First-principles data

We ran DFT-LDA on a neutral V_Hg center (site 3 of 3) in Hg3ZnSe2Te2 (R3m, No. 160) (32-atom supercell, referenced to the pure elements) (remark: doubtful: it includes the strain energy of another functional's geometry) and found that its ΔEf is 1.42 eV.

When a sheet of WMoS3Se (Pmn2_1, No. 31) (3-layer stack) is calculated with PET-OMat-S+D3(BJ) (machine-learned potential), the cleavage energy Ecl is 0.54 J/m2.

When a Ge_Sb center (site 4 of 4) in In5Al3As4Sb4 (R3m, No. 160) (1 of 12 replaced) is calculated with HSE, the theoretical energy separation between the highest filled and lowest empty states is 0.000 eV.

When Na substituting for Al in CuAl2O4 (I41/amd) (1 in 8) is calculated with GGA-PBEsol, the lattice parameter along the a axis is 5.745 Å, the c lattice constant is 8.155 Å, the average of the 6 shortest interatomic distances from the doping site is 2.174 Å and the lattice volume change on a per-atom basis is 2.016 %.

When Ga6AlAsSb6 (R3m, No. 160) is calculated with WC, the electronic DOS in a window of about ±0.4 eV centered on the Fermi energy is 0.048 states/eV per atom.

When a (0 1 0) slab of Bi2InS4Cl (C2/m, No. 12) (d_slab = 7.8 Å) is calculated with DFT-LDA, the electron affinity is 4.14 eV.

We ran r²SCAN on a neutral vanadium-on-La antisite defect in LaVO3 (R-3c, No. 167) (30 atoms per supercell) (remark: not the ground state) and found that its average displacement of first-nearest-neighbor atoms away from the defect site is -0.314 Å and its largest host-atom relaxation distance is 0.320 Å.

When Zr2TiGeO8 (C2/m, No. 12) is calculated with DD-RSH-CAM, the theoretical max. energy gap near EF is 4.313 eV and the theoretical energy separation between the highest filled and lowest empty states is 4.313 eV.